Calculated properties

| Crystal | Symmetry | Functional | Result |
|---|---|---|---|
| Zn4SeS3 | R3m | r2SCAN + SOC | magnitude of the valence-band spin splitting 0.00 meV; SOC-induced conduction-band spin splitting 0.00 meV |
| KTl(BH4)2 | R-3m | r²SCAN | mean atoms-in-molecules (AIM) charge on K 0.86 e; mean atoms-in-molecules (AIM) charge on Tl 0.76 e; mean atoms-in-molecules (AIM) charge on B 1.79 e; mean atoms-in-molecules (AIM) charge on H -0.65 e |
| CdS6I2 | C2/m, #12 | r2SCAN+rVV10 | 4d orbital population per Cd atom (occupied states) 10; mean energy of the filled cadmium 4d states measured from the valence band edge -7.98 eV; 3p orbital population per S atom (occupied states) 4.0; 5p orbital population per I atom (occupied states) 5.5; mean energy of the filled iodine 5p states measured from the valence band edge -1.42 eV |
| In6GaBi4 | P-6m2, #187 | r2SCAN+rVV10 | imaginary dielectric function ε2 (interband only) at 0.5 eV 168; imaginary dielectric function ε2 (interband only) at 0.75 eV 156; imaginary dielectric function ε2 (interband only) at 1 eV 98; imaginary dielectric function ε2 (interband only) at 1.25 eV 65; imaginary dielectric function ε2 (interband only) at 1.5 eV 42; imaginary dielectric function ε2 (interband only) at 2 eV 23 |